First-principles data

crystal, symmetry, case, method, remark, result, lab value
VCoNi2Si5(100) slab, "Imm2, orthorhombic", thickness t = 7.6 Å, DFT (r2SCAN), -, mean nearest-neighbor separation 2.281 angstrom; film thickness t from the outermost nuclear positions 5.922 angstrom; shortest interatomic distance 2.177 angstrom, -
Au8Ag3Ga2, "Cmmm, orthorhombic", "neutral Ag-site vacancy (10-fold site), 26 atoms per supercell, pure elements as reference", DFT (r2SCAN), -, ΔEf 0.69 eV, -
ordered Cd0.6Zn0.4Te0.8Se0.2, "Cm, monoclinic", -, DFT-PBEsol, -, Voigt–Reuss–Hill shear modulus 17.49 GPa; E_VRH 46.57 GPa; highest Gamma-point phonon wavenumber of the calculated cell 199.5 1/cm; formation energy referenced to the Cm phases of Cd3Zn2Se5 and Cd3Zn2Te5 11.81 meV per atom; νH 0.332; polycrystalline longitudinal sound velocity 3.457 km/s, -
BaSr4Ca, P4/mmm, "(110) surface, 13.3 Å film", hybrid DFT (HSE06), doubtful: it includes the strain energy of another functional's geometry, surface energy 0.34 J/m^2, -
Sc2ZrIn(100) slab, "I-4m2, tetragonal", thickness t = 8.7 Å, SCAN+rVV10, -, theoretical energy band gap 0.00 eV, -
A15 V3Ir, "Pm-3n, cubic", -, DFT (LDA), -, N(E) within ~0.4 eV of EF 0.865 states/eV per atom, -
Mg2NbIn, "P4/mmm, tetragonal", "neutral In-site vacancy, 32 atoms per supercell, pure elements as reference", DFT-PBEsol, -, ΔEf 2.69 eV, -
Zr8NO2(10-10) slab, "P-3m1, trigonal", thickness t = 5.8 Å, DFT (r2SCAN), -, surface energy 1.58 J/m^2, -
HfSn3S4Se4, P3m1, "neutral Sn vacancy (site 1 of 3), 36-atom cell, from the pure elements", OFR2, doubtful: it includes the strain energy of another functional's geometry, ΔEf 2.12 eV, -
Sc4Ag2CuAl(11-20) slab, "R-3m, rhombohedral", thickness t = 11.8 Å, HISS, -, theoretical energy band gap 0.00 eV, -
BaSbSe2F, "P21/c, monoclinic", "2D sheet, 1-layer", HSE06+D3, -, theoretical energy band gap 2.21 eV, -
Sc2ZrO, "Cmmm, orthorhombic", -, hybrid DFT (HSE06), -, N(E) within ~0.2 eV of EF 0.653 states/eV per atom; avg. Fermi velocity vF 3.822 10⁵ m/s, -
ordered WS1.4Se0.6, -, "N substituting for S (site 3 of 7) in a sheet, 1 out of 14", hybrid DFT (HSE06), doubtful, work function φ 5.43 eV, -
SC16 GaAs(001) slab, -, thickness t = 3.5 Å, DFT (r2SCAN), -, electron affinity 3.79 eV, "GaAs (F-43m): electron affinity = 4.2 eV (before surface band bending, p-type)"
Ru4Zn23In, "Cmmm, orthorhombic", -, optB88-vdW, -, N(E) within ~0.4 eV of EF 0.370 states/eV per atom, -
Cs2AgCuO4, "Amm2, orthorhombic", -, SevenNet-0 (machine-learned potential), -, average volume per atom 24.2 Å3/atom, -